Simulation summary

According to PBEsol on HSE06 geometries, a F dopant on an O site complexed with a Nb dopant on a Hf site in m-HfO2 (charge -1, spin 1/2, on the O site with 3 Hf at a mean 2.08 Å, about C1 symmetry, nucleus: F with 2 Hf at 2.09 to 2.22 Å and 1 Nb at 2.24 Å, part of the defect, 2.24 Å from the atom with the most spin) (remark: this charge is never the stable one) has a spin density integrated over the atom's Voronoi cell of 0.021 electrons. At the r²SCAN+rVV10 level, the etch step (*O)2SiF2 + HCl(g) → (*O)SiClF2 + *OH (HCl breaking the Si-O back bond; once the site has reacted with 1 HF) on α-quartz SiO2(10-10) with a vicinal silanol density of 7.6 nm⁻² (lateral cell size: 1.31 nm²) shows a Si–Cl distance of the newly created bond at the product geometry of 2.03 Å and an O–H distance of the newly created bond at the product geometry of 0.98 Å.